Simulation summary

amorphous HfOF$_{2}$ model, reaction HfH* + 3 F* → Hf vacancy + HfHF3(g) at a top Hf atom (originally bonded to 6 F), periodic surface cell, 1.39 nm² in area by r2SCAN+rVV10 (remark: not checked against measurements; one site of one small amorphous model) => desorption energy of the etch product 2.84 eV
W(110)/wz-Zn$_{0.67}$Mg$_{0.33}$O(0001)/W(110) heterostructure under short-circuit conditions, 8 cation planes thick, ordered alloy with zigzag chains of the minority cation, bcc W strained to the film, single domain by PBEsol on r2SCAN+rVV10 geometries (remark: not checked against measurements; the electrode is strained by up to 5.7%; an interface reacted; carriers spilled into the film in r2SCAN+rVV10, so barriers and fields reflect a pinned band edge, not the interface) => out-of-plane electric field in the film (negative if it opposes the polarization) 3.3 MV/cm
amorphous In-Ga-Zn-O (In:Ga:Zn = 3:1:2), O atom (neighbours Ga at 1.85 Å (which has 4 O), Zn at 1.95 Å (5 O), Zn at 2.08 Å (5 O), Zn at 2.43 Å (4 O); 2.82 Å from the defect) at an O vacancy holding two H (charge 0; as two H on metals; the missing O was bonded to 2 In, 1 Ga and 1 Zn; nearest metals In at 2.0 Å, In at 2.2 Å, Ga at 2.3 Å, Zn at 2.8 Å and Ga at 3.3 Å) by r²SCAN (remark: such values missed their lab check; a learned potential made the glass; includes a lasting rearrangement of the glass; the sign means little, as η is near 1) => quadrupole coupling C_Q of ¹⁷O -3.36 MHz, field-gradient asymmetry η 0.94
niobium arsenide (NbAs) (I4$_{1}$md, #109), free-standing (112) nanofilm (thickness 0.68 nm), 6 atomic planes, asymmetric terminations, Nb-terminated upper surface with an ordered array of 3.2 O adatoms per nm², 300 K, current parallel to [1-10], site-projected within atomic spheres by r²SCAN (remark: magnetic here, unlike the bulk, perhaps spuriously; functionals differ widely on its moments; very sensitive to the Fermi level) => share of the ballistic conductance (on the adsorbed O) 1.4 %, share of the ballistic conductance (layer 1 from the top, Nb) 39.9 %, share of the ballistic conductance (layer 2 from the top, As) 3.9 %, share of the ballistic conductance (layer 3 from the top, Nb) 20.3 %, share of the ballistic conductance (layer 4 from the top, As) 2.3 %, share of the ballistic conductance (layer 5 from the top, Nb) 28.5 %
3-atom Fe cluster on TiN(111) capped by 1 ML F occupying the N sites of the following layer, most stable isomer not lying flat on the surface by r2SCAN+rVV10 (remark: an idealized termination) => shortest Fe-Fe distance within the cluster 2.19 Å, shortest distance to a surface F atom 2.07 Å, net Bader charge on the cluster 0.90 e, net Hirshfeld spin moment on the cluster 8.9 μB, adhesion energy against the free cluster frozen in this shape (positive if bound) 0.69 eV
reaction [Pt(CH$_{3}$N$_{5}$)(OH)(H$_{2}$O)$_{2}$]⁺ + CH$_{2}$N$_{5}$⁻ ⇌ [Pt(CH$_{2}$N$_{5}$)$_{2}$(H$_{2}$O)$_{2}$] + H$_{2}$O in water, ligand, in any protonation state: 5-aminotetrazolate by ωB97M-V/SMD//B3LYP-D4 with 12 explicit outer waters plus a DLPNO-CCSD(T) correction found without them (remark: the same calculation in ωB97M-V/SMD missed its lab check; the method's mean absolute error on like measurements is 2.3 log units) => log10 of the binding constant at 25 °C 13.7
4H-silicon carbide, N$_\text{i}$–Cl$_\text{C}$, 4H polytype, charge -1, spin 1/2, on the hexagonal site of C, about Cs symmetry, nucleus: C with 4 Si at 1.88 to 1.89 Å, 3.54 Å from the atom with the most spin, mean of 2 alike by PBEsol on HSE06 geometries => isotropic ¹³C hyperfine coupling a 29.9 MHz, axial ¹³C hyperfine coupling b (A∥ = a + 2b) 0.19 MHz, net spin on the atom (in its Voronoi cell) 0.006 electrons
GaP (F-43m) with C on 6.25% of the P sites (1.5×10²¹ cm⁻³), periodic array of neutral dopants, at the undoped r2SCAN lattice, no spin-orbit coupling by LAK on r2SCAN geometries (remark: not checked against measurements) => dopant scattering potential for holes (rms matrix element times cell volume, between states 0.81 Å⁻¹ apart and 0.29 eV from the band edge) 5 eV Å³
wurtzite beryllium oxide (P6$_{3}$mc, #186), Ga$_\text{Be}$ defect, direction-averaged, defect charge -1, carrier-phonon scattering not included by HSE06 (partly with r2SCAN force constants) + T-matrix and Boltzmann transport (remark: the same calculation in r2SCAN missed its lab check on dopants that give free carriers; the defect's scattering is probably a little low) => lattice thermal conductivity at 300 K (1e17 defects/cm³) 381 W/(m K), lattice thermal conductivity at 300 K (1e18 defects/cm³) 369 W/(m K), lattice thermal conductivity at 300 K (1e19 defects/cm³) 294 W/(m K), lattice thermal conductivity at 300 K (1e20 defects/cm³) 115 W/(m K), lattice thermal conductivity at 300 K (1e21 defects/cm³) 26.8 W/(m K)
hydroxylated m-HfO$_{2}$(-111) slab with 2.3 singly coordinated and 2.3 bridge-bonded OH groups per nm² of surface, C atom (in C11H19O2; bonded to 3 H and C; one of 6 alike) of reacted 2,2,6,6-tetramethyl-3,5-heptanedione (enol) (split into C11H19O2 (on Hf) and H (on O)), areal coverage of 0.57 per square nanometer by r2SCAN ΔSCF on r2SCAN+rVV10 geometries (remark: its lab check passed, but had no case like this; other products may be lower) => core-level C 1s binding energy (from the vacuum level of the adsorbate-free surface, calibrated to one measured line) 289.91 eV
reaction Al(N(CH3)2)(Me-amd)* → Al(Me-amd)* + N(CH3)2* on Al/Cu-terminated η2-CuAl(001) (axes b < c < a), Me-amd: N,N'-dimethylacetamidinate by RPBE//rev-vdW-DF2 (remark: this method puts whole depositions too far uphill) => reaction energy (each species adsorbed separately) 0.68 eV
amorphous oxide of Ga and Zn in the atomic ratio 2:1, O atom (bonded to 3 Ga; 2.35 Å from the defect) at interstitial H (charge -1; as a hydroxyl; nearest metals Ga at 2.5 Å, Ga at 2.5 Å, Ga at 2.6 Å, Ga at 3.0 Å and Ga at 3.1 Å) by LAK on r2SCAN geometries (remark: such values missed their lab check; a learned potential made the glass; metals trap two of the electrons; includes a lasting rearrangement of the glass) => quadrupole coupling C_Q of ¹⁷O 5.67 MHz
single Mg adatom on bare C54-TiSi2(001), no chemical reaction with the support by RPBE (remark: the same calculation in r2SCAN+rVV10 missed its lab check; rests on an intact structure that is metastable against reacting with the surface; the thin slab distorts; the surface is metastable, as it has a lower form) => binding energy against the free atom (positive if bound) 0.70 eV
HfCp2Cl2 adsorbed on Si-terminated HfSi(210) (axes b < c < a) by rev-vdW-DF2 (remark: this method missed its lab check) => adsorption energy (negative if bound) -1.95 eV, formation energy (against Hf(s), CH4(g), HCl(g) and H2(g)) 4.77 eV
amorphous oxide of In and Zn in the atomic ratio 1:5, Zn atom (bonded to 4 O; 3.71 Å from the defect) at an O vacancy (charge +2; the missing O was bonded to 1 In and 3 Zn; nearest metals Zn at 2.2 Å, In at 2.3 Å, Zn at 2.3 Å, Zn at 2.5 Å and Zn at 3.3 Å) by r²SCAN (remark: not checked against measurements; a learned potential made the glass; without the cell's charged background, about 0.2 eV higher per unit of positive charge; with the core hole its sign may differ) => initial-state Zn 1s binding-energy shift (relative to its element's mean in the defect-free film) -0.34 eV, initial-state Zn 1s binding-energy shift (relative to the same atom without the defect) 0.24 eV
reaction Al(CH3CH(CH2)CH3)(Me-amd)* → Al(CH3CH(CH2)CH3)* + Me-amd* on Al/Cu-terminated θ-CuAl2(101), Me-amd: N,N'-dimethylacetamidinate by r2SCAN+rVV10//rev-vdW-DF2 (remark: the same calculation in rev-vdW-DF2 missed its lab check; DFT didn't follow the whole path) => activation barrier from the adsorbed reactant 0.93 eV
single Al adatom at an A-type step on Al(111) with Zn in every other edge site by transition-state theory on RPBE with r2SCAN+rVV10's prefactor (remark: the same calculation in r2SCAN+rVV10 missed its lab check on barriers; the adatom is metastable, as it's lower once it enters or rearranges the surface; the added element's arrangement is assumed) => rate per path of hopping along the step's foot (25 °C) 2.2e+06 s⁻¹, rate per path of hopping along the step's foot (100 °C) 4.3e+07 s⁻¹, rate per path of hopping along the step's foot (250 °C) 1.3e+09 s⁻¹, rate per path of hopping along the step's foot (400 °C) 8.6e+09 s⁻¹
layered hexagonal (held flat) GaN with Zn on 16.7% of the cation sites and Ge on 16.7% of the cation sites, stress-free, one quasi-random Ga32Zn8Ge8N48 cell by r²SCAN (remark: not checked against measurements) => energy relative to the wurtzite phase 466.4 meV per formula unit
(001) face of bare monoclinic ZrO$_{2}$, ordered monolayer of the amine C10H6F17N (R-NH2 → RNH2*, R = 1H,1H,2H,2H-perfluorodecyl), 3.73 × 10¹⁴ molecules/cm², 1 per cell by rev-vdW-DF2 (remark: this kind of calculation missed its lab check) => monolayer thickness (from the uncoated surface's top atom to the molecules', not counting H) 14.3 Å
Ti$_{2}$AlC (P6$_{3}$/mmc, #194), Au$_\text{Ti}$ defect by r²SCAN (remark: not checked against measurements) => solution energy (against bulk Au and bulk Ti) 3.22 eV
clean (0001) surface of β-Si$_{3}$N$_{4}$, C atom (bonded to 3 H and Si; C-Si 1.85 Å; one of 5 alike) of intact adsorbed SiMe3(NHSiMe3), areal coverage of 0.67 per square nanometer by r2SCAN+rVV10 (remark: the surface is metastable, as it has a lower form; at best metastable, as a reacted form is lower) => bond length C-H 1.09 Å, height above the adsorbate-free surface's top heavy atom 3.2 Å
bare rutile SnO2(110), ordered monolayer of the carboxylic acid C5H10O2 (R-COOH → RCOO* + H*, R = butyl, H* on a surface anion) by optB88-vdW on rev-vdW-DF2 geometries (remark: this kind of calculation missed its lab check; sensitive to the slab's thickness; at one density or more, not every molecule is bonded to the surface; at one density or more, protons moved, so the layer isn't quite the equation's product) => packing density with the lowest energy per molecule (out of 2.33, 3.11 and 4.66) 2.33 molecules/nm²
amorphous oxide of In and Ga in the atomic ratio 3:1, O atom (neighbours Ga at 1.91 Å (which has 4 O), In at 2.21 Å (6 O), In at 2.21 Å (5 O), In at 2.25 Å (5 O)), sample 8, generated by quenching, no defect introduced, smeared by 1 eV, energy axis anchored to the peak position measured for ZnO by r2SCAN with a full core hole (remark: not checked against measurements; a learned potential made the glass) => peak cross-section of the O K-edge absorption (1st of 2 peaks) 0.98 Mb, peak cross-section of the O K-edge absorption (2nd of 2 peaks) 0.78 Mb
HZO (HfZrO$_{4}$) (Pc, #7), Zn$_\text{Hf}$ defect, total magnetic moment 0 μB for q = 0 and 1 μB for q = -1 by HISS (remark: a lower electronic state was found; one charge is never the lowest (negative U); from an extrapolated curve; such values missed their lab check) => relaxation energy (charge -1, from the geometry of charge 0) 4.92 eV
H adatom on free-standing monolayer WSi$_{2}$N$_{4}$ by r2SCAN+rVV10+SOC (remark: one charge is never the lowest in HSE06 (negative U); such values missed their lab check) => transition level above valence band (+1/0) 0.96 eV, transition level below conduction band (+1/0) 1.27 eV, transition level relative to the vacuum level (+1/0) -4.26 eV, transition level above valence band (0/-1) 0.62 eV, transition level below conduction band (0/-1) 1.61 eV, transition level relative to the vacuum level (0/-1) -4.60 eV
MgZn$_{7}$Se$_{8}$ (F-43m, #216), Ir$_\text{Mg}$ defect, ordered alloy by r2SCAN with HSE06 band edges => zero phonon line (electron capture at charge +1) 1.57 eV, relaxation energy (electron capture at charge +1) 0.25 eV, mean phonon energy (electron capture at charge +1) 24 meV, lower bound on the Huang Rhys factor (electron capture at charge +1) 10.4, classical barrier to nonradiative capture (electron capture at charge +1) 1.75 eV, emission width at 300 K (electron capture at charge +1) 0.28 eV
amorphous In-Ga-Zn-O (In:Ga:Zn = 1:1:4), Zn atom (bonded to 4 O; 3.87 Å from the defect) at an O vacancy holding two H (charge 0; as two H on metals; the missing O was bonded to 2 In and 2 Zn; nearest metals In at 2.0 Å, Zn at 2.1 Å, Zn at 2.2 Å, In at 2.9 Å and Ga at 3.1 Å) by HSE06 on r2SCAN geometries (remark: such values missed their lab check; a learned potential made the glass) => quadrupole coupling C_Q of ⁶⁷Zn 31.0 MHz
amorphous oxide of In and Zn in the atomic ratio 1:1, nearest metal to an H on metal at an O vacancy holding one H (charge -1; with two electrons trapped on metals) by r2SCAN ΔSCF (remark: not checked against measurements; a learned potential made the glass; without the cell's charged background, about 0.2 eV higher per unit of positive charge; most sites may ionize in a larger cell; some sites aren't minima in HSE06; most sites are probably less stable than at charge +1) => core-level In 3d binding-energy shift (relative to its element's mean in the defect-free film, mean over 5 sites where that is In) 0.01 eV, core-level In 3d binding-energy shift (relative to its element's mean in the defect-free film, lowest of 5 sites where that is In) -0.28 eV, core-level In 3d binding-energy shift (relative to its element's mean in the defect-free film, highest of 5 sites where that is In) 0.52 eV, core-level Zn 2p binding-energy shift (relative to its element's mean in the defect-free film, mean over 12 sites where that is Zn) 0.17 eV, core-level Zn 2p binding-energy shift (relative to its element's mean in the defect-free film, lowest of 12 sites where that is Zn) -0.40 eV, core-level Zn 2p binding-energy shift (relative to its element's mean in the defect-free film, highest of 12 sites where that is Zn) 0.62 eV
freestanding (101)-oriented tetragonal ZrO$_{2}$ (P42/nmc) thin film with a thickness of 6 cation layers, indexed on a 3.6 × 3.6 × 5.2 Å cell, with 2 H2O taken up on each face, doped with 1 Sr for Zr and 1 O vacancy per 45 Å² cell, dopants in the outermost cation layer by r2SCAN+rVV10 (remark: this method missed its lab check; includes a rearrangement of a face with the dopants in the middle) => segregation energy from the film's middle (negative if favorable) -1.995 eV per Sr
CH$_{3}$CH$_{2}$OH* → CH$_{3}$CHOH* + H* on Ru(0001) with 1.9 nm⁻² of preadsorbed 1,3-cyclohexadiene, 1.59 nm² cell, chd: 1,3-cyclohexadiene by RPBE//rev-vdW-DF2 (remark: not checked against measurements) => reaction energy (each species adsorbed separately) 0.13 eV
WN (Pm-3m), Sn migration by the interstitial mechanism by optB86b-vdW on r2SCAN geometries (remark: not checked against measurements; a lower path may be missing) => migration barrier (in all three dimensions) 5.32 eV, solution energy at the highest saddle (against bulk Sn) 9.88 eV
the aqueous oxidation of the Si-H bond of SiH(SiH3)(OH)-H (a cluster model of silicon) by HO2⁻, 3 further explicit waters, etchant at 1 mol/L, multistep oxidation by r2SCAN-D4/SMD//B3LYP-D4 (remark: this method missed its lab check; the change with temperature is unreliable) => log10 of the Eyring rate per bond in s⁻¹ (80 °C, 1 mol/L of etchant) 8.1